DFT results

Crystal & Symmetry & System & Method & Result \\
\hline
ZnSnGePAs & P1, no. 1 & biaxially strained by -1% in the (001) plane & PBEsol & electronic DOS in a window of about ±0.2 eV centered on the Fermi energy 0.058 states/eV per atom; energy relative to the unstrained structure 1.784 meV atom⁻¹; average in-plane stress (tensile positive) -1.336 GPa \\
ZrTi$_{5}$AlP$_{2}$ & Amm2, no. 38 & - & HSE06 & electronic DOS in a window of about ±0.2 eV centered on the Fermi energy 0.292 states/eV per atom \\
Sc$_{5}$Pt$_{4}$Li & P4/mmm, no. 123 & biaxially strained by -1.6% in the (001) plane & PBEsol & electronic DOS in a window of about ±0.2 eV centered on the Fermi energy 0.800 states/eV per atom; average in-plane stress (tensile positive) -2.862 GPa \\
Ru$_{2}$IrO$_{6}$ & P-3m1, no. 164 & +1.6% equibiaxial strain in (0001), other strain components zero & HSE06 & electronic DOS in a window of about ±0.2 eV centered on the Fermi energy 0.225 states/eV per atom \\